DFT results

| Compound | Symmetry | Functional | Formation energy per atom [eV atom⁻¹] | experiment |
|---|---|---|---|---|
| N2 Ti3 Zn1 | P6_3/mmc | r²SCAN | -1.4 | - |
| In1 S1 | R-3m | HSE06+D3 | -0.6 | In1 S1 (Pnnm): formation enthalpy = -0.6939 eV/atom (298 K) |
| Au1 Hf2 Pt2 Ti1 Zn3 | Cmcm | PBEsol | -0.7 | - |
| Br2 Pd1 | Pnnm | r²SCAN | -0.4 | formation enthalpy = -104 kJ/mol (PdCl2 type) |